MgAgAs-type TiPtGe by G₀W₀@r²SCAN (with r²SCAN's spin-orbit coupling added) -> theoretical excess of the least direct gap over the band gap by G0W0 with spin-orbit coupling 0.94 eV